r²SCAN run on SrCaNb2N2O4 (I4mm) (remark: doubtful: the cell and its end members may not have kept one structure) finished: energy of mixing from SrNbNO2 and CaNbNO2 in the P4mm structure = 2.039 meV/atom